DFT results

Rb3Sr2UO6 [C2/m] / r2SCAN+U / size of the spin moment per uranium atom with spin-orbit interaction included: 0.85 μ_B / total spin magnetic moment with spin-orbit coupling: 0.94 μB per formula unit